Calculated properties

yttrium platinum germanide (YPt2Ge2) (space group #129) / r2SCAN / number of 4d electrons per yttrium atom in filled states 2.0 / occupied Y 4d band center relative to the Fermi level -2.77 eV / number of 5d electrons per platinum atom in filled states 9.0 / occupied Pt 5d band center relative to the Fermi level -4.17 eV / number of 4s electrons per germanium atom in filled states 1.4 / occupied Ge 4s band center relative to the Fermi level -9.63 eV
Pt6ZnIn intermetallic (space group #123) / r2SCAN / number of 5p electrons per indium atom in filled states 2.1 / occupied In 5p band center relative to the Fermi level -4.73 eV
Bi2CuO4 (space group P4/ncc) / r2SCAN / number of 2p electrons per oxygen atom in filled states 5.0 / occupied O 2p band center relative to the valence band maximum -3.45 eV
Ti2V2Ir intermetallic (space group #139) / r2SCAN / number of 3d electrons per titanium atom in filled states 2.9 / occupied Ti 3d band center relative to the Fermi level -2.03 eV / number of 3d electrons per vanadium atom in filled states 4.0 / occupied V 3d band center relative to the Fermi level -1.44 eV / number of 5d electrons per iridium atom in filled states 8.0 / occupied Ir 5d band center relative to the Fermi level -3.71 eV
C14H18CuN4O14 (space group #2) / r2SCAN+rVV10 / number of 2p electrons per nitrogen atom in filled states 2.7 / occupied N 2p band center relative to the valence band maximum -6.61 eV / number of 1s electrons per hydrogen atom in filled states 0.5 / occupied H 1s band center relative to the valence band maximum -6.77 eV / number of 3d electrons per copper atom in filled states 9.2 / occupied Cu 3d band center relative to the valence band maximum -2.17 eV
potassium silver cadmium fluoride (K4AgCd3F12) (space group #229) / r2SCAN / number of 2p electrons per fluorine atom in filled states 5.8 / occupied F 2p band center relative to the valence band maximum -3.38 eV
La2Ir4Ge3Sb (space group #115) / r2SCAN / number of 5p electrons per antimony atom in filled states 3.1 / occupied Sb 5p band center relative to the Fermi level -4.46 eV
C13H22O2 (space group P21) / r2SCAN+rVV10 / number of 2p electrons per carbon atom in filled states 3.0 / occupied C 2p band center relative to the valence band maximum -4.15 eV / number of 1s electrons per hydrogen atom in filled states 0.7 / occupied H 1s band center relative to the valence band maximum -4.72 eV / number of 2p electrons per oxygen atom in filled states 4.8 / occupied O 2p band center relative to the valence band maximum -3.44 eV
C15H10BrHgI2N3O (space group #11) / r2SCAN+rVV10 / number of 2p electrons per nitrogen atom in filled states 3.4 / occupied N 2p band center relative to the valence band maximum -5.16 eV / number of 1s electrons per hydrogen atom in filled states 0.7 / occupied H 1s band center relative to the valence band maximum -6.32 eV / number of 5p electrons per iodine atom in filled states 5.4 / occupied I 5p band center relative to the valence band maximum -1.55 eV
C18H16O4 (space group #4) / r2SCAN+rVV10 / number of 2p electrons per carbon atom in filled states 2.7 / occupied C 2p band center relative to the valence band maximum -5.56 eV / number of 1s electrons per hydrogen atom in filled states 0.7 / occupied H 1s band center relative to the valence band maximum -6.20 eV / number of 2p electrons per oxygen atom in filled states 4.3 / occupied O 2p band center relative to the valence band maximum -5.11 eV
NaCuZrTe3 (space group Pnma) / r2SCAN+rVV10 / number of 3d electrons per copper atom in filled states 9.8 / occupied Cu 3d band center relative to the valence band maximum -2.74 eV / number of 4d electrons per zirconium atom in filled states 2.9 / occupied Zr 4d band center relative to the valence band maximum -2.96 eV / number of 5s electrons per tellurium atom in filled states 1.8 / occupied Te 5s band center relative to the valence band maximum -11.34 eV
BaRh4Sn6 intermetallic (space group #121) / r2SCAN / number of 5p electrons per barium atom in filled states 5.9 / occupied Ba 5p band center relative to the Fermi level -13.49 eV / number of 4d electrons per rhodium atom in filled states 8.5 / occupied Rh 4d band center relative to the Fermi level -2.82 eV / number of 5s electrons per tin atom in filled states 1.5 / occupied Sn 5s band center relative to the Fermi level -7.74 eV
Ba6AgGa2 intermetallic (space group #71) / r2SCAN / number of 4p electrons per gallium atom in filled states 3.1 / occupied Ga 4p band center relative to the Fermi level -0.98 eV
samarium iron silicide (Sm2Fe3Si5) (space group #128) / r2SCAN / number of 5d electrons per samarium atom in filled states 2.5 / occupied Sm 5d band center relative to the Fermi level -2.97 eV / number of 3d electrons per iron atom in filled states 7.1 / occupied Fe 3d band center relative to the Fermi level -1.89 eV / number of 3p electrons per silicon atom in filled states 2.8 / occupied Si 3p band center relative to the Fermi level -3.82 eV
BaIn4Sn2 intermetallic (space group #65) / r2SCAN / number of 5p electrons per barium atom in filled states 6.0 / occupied Ba 5p band center relative to the Fermi level -14.59 eV / number of 5s electrons per indium atom in filled states 1.3 / occupied In 5s band center relative to the Fermi level -4.84 eV / number of 5p electrons per indium atom in filled states 1.8 / occupied In 5p band center relative to the Fermi level -3.54 eV
copper magnesium iron fluoride (CuMgFeF6) (space group #102) / r2SCAN+U / number of 3d electrons per copper atom in filled states 9.2 / occupied Cu 3d band center relative to the valence band maximum -2.35 eV / number of 3d electrons per iron atom in filled states 6.0 / occupied Fe 3d band center relative to the valence band maximum -3.97 eV / number of 2p electrons per fluorine atom in filled states 5.8 / occupied F 2p band center relative to the valence band maximum -5.36 eV
calcium lead uranium sulfide (Ca2PbUS6) (space group #146) / r2SCAN+rVV10 / number of 3p electrons per sulfur atom in filled states 4.7 / occupied S 3p band center relative to the valence band maximum -2.09 eV
KGeWO5 (space group #15) / r2SCAN+U / number of 5d electrons per tungsten atom in filled states 3.2 / occupied W 5d band center relative to the valence band maximum -5.16 eV / number of 2p electrons per oxygen atom in filled states 5.0 / occupied O 2p band center relative to the valence band maximum -4.28 eV
Zr4BiAs2P (space group #187) / r2SCAN / number of 4d electrons per zirconium atom in filled states 3.1 / occupied Zr 4d band center relative to the Fermi level -2.87 eV / number of 6s electrons per bismuth atom in filled states 1.6 / occupied Bi 6s band center relative to the Fermi level -11.36 eV / number of 6p electrons per bismuth atom in filled states 3.6 / occupied Bi 6p band center relative to the Fermi level -2.97 eV
silver scandium oxide (AgScO2) (space group #194) / r2SCAN / number of 4d electrons per silver atom in filled states 9.7 / occupied Ag 4d band center relative to the valence band maximum -2.81 eV / number of 3d electrons per scandium atom in filled states 1.2 / occupied Sc 3d band center relative to the valence band maximum -3.23 eV / number of 2p electrons per oxygen atom in filled states 5.0 / occupied O 2p band center relative to the valence band maximum -2.88 eV
scandium nickel germanide (Sc12Ni6Ge) (space group #204) / r2SCAN / number of 3d electrons per scandium atom in filled states 1.9 / occupied Sc 3d band center relative to the Fermi level -1.50 eV / number of 3d electrons per nickel atom in filled states 8.9 / occupied Ni 3d band center relative to the Fermi level -2.21 eV / number of 4s electrons per germanium atom in filled states 1.5 / occupied Ge 4s band center relative to the Fermi level -8.63 eV
hP16-WB3 (space group P63/mmc) / r2SCAN / number of 5d electrons per tungsten atom in filled states 4.7 / occupied W 5d band center relative to the Fermi level -4.62 eV / number of 2p electrons per boron atom in filled states 2.5 / occupied B 2p band center relative to the Fermi level -5.55 eV
BaPt4Ge4 (space group I4/m) / r2SCAN / number of 5p electrons per barium atom in filled states 6.0 / occupied Ba 5p band center relative to the Fermi level -14.23 eV / number of 5d electrons per platinum atom in filled states 9.0 / occupied Pt 5d band center relative to the Fermi level -4.09 eV / number of 4s electrons per germanium atom in filled states 1.5 / occupied Ge 4s band center relative to the Fermi level -9.54 eV
Mg8Pd2Sn intermetallic (space group #12) / r2SCAN / number of 4d electrons per palladium atom in filled states 9.7 / occupied Pd 4d band center relative to the Fermi level -3.60 eV / number of 5s electrons per tin atom in filled states 1.8 / occupied Sn 5s band center relative to the Fermi level -7.50 eV / number of 5p electrons per tin atom in filled states 4.3 / occupied Sn 5p band center relative to the Fermi level -2.63 eV
barium nickel chromium sulfide (BaNiCrS3) (space group #63) / r2SCAN / number of 3p electrons per sulfur atom in filled states 5.0 / occupied S 3p band center relative to the Fermi level -4.15 eV
Ni2Rh9Cu (space group P4/mmm) / r2SCAN / number of 3d electrons per nickel atom in filled states 8.7 / occupied Ni 3d band center relative to the Fermi level -2.37 eV / number of 4d electrons per rhodium atom in filled states 8.2 / occupied Rh 4d band center relative to the Fermi level -2.99 eV / number of 3d electrons per copper atom in filled states 9.7 / occupied Cu 3d band center relative to the Fermi level -2.88 eV
Ba3Ti4Nb4O21 (space group C2/c) / r2SCAN / number of 5p electrons per barium atom in filled states 5.9 / occupied Ba 5p band center relative to the valence band maximum -10.34 eV / number of 3d electrons per titanium atom in filled states 1.9 / occupied Ti 3d band center relative to the valence band maximum -3.12 eV / number of 4d electrons per niobium atom in filled states 2.5 / occupied Nb 4d band center relative to the valence band maximum -3.66 eV
IrAg2Sn8 intermetallic (space group #2) / r2SCAN / number of 5p electrons per tin atom in filled states 2.5 / occupied Sn 5p band center relative to the Fermi level -3.31 eV
La2MnGe3 (space group Fmmm) / r2SCAN / number of 4s electrons per germanium atom in filled states 1.3 / occupied Ge 4s band center relative to the Fermi level -8.93 eV / number of 4p electrons per germanium atom in filled states 2.9 / occupied Ge 4p band center relative to the Fermi level -2.92 eV
yttrium copper silicide (Y3Cu4Si2) (space group #189) / r2SCAN / number of 4d electrons per yttrium atom in filled states 2.3 / occupied Y 4d band center relative to the Fermi level -2.23 eV / number of 3d electrons per copper atom in filled states 9.7 / occupied Cu 3d band center relative to the Fermi level -2.93 eV / number of 3p electrons per silicon atom in filled states 3.3 / occupied Si 3p band center relative to the Fermi level -2.25 eV
LaIr6Ge3Si (space group #187) / r2SCAN / number of 4s electrons per germanium atom in filled states 1.3 / occupied Ge 4s band center relative to the Fermi level -9.74 eV / number of 4p electrons per germanium atom in filled states 2.8 / occupied Ge 4p band center relative to the Fermi level -4.57 eV / number of 3p electrons per silicon atom in filled states 2.7 / occupied Si 3p band center relative to the Fermi level -5.66 eV
lanthanum yttrium indium selenide (LaYIn2Se4) (space group #10) / r2SCAN+rVV10 / number of 5d electrons per lanthanum atom in filled states 1.8 / number of 4f electrons per lanthanum atom in filled states 0.2 / occupied La 4f band center relative to the valence band maximum -2.27 eV / number of 4d electrons per yttrium atom in filled states 1.7 / number of 5s electrons per indium atom in filled states 1.9 / occupied In 5s band center relative to the valence band maximum -3.59 eV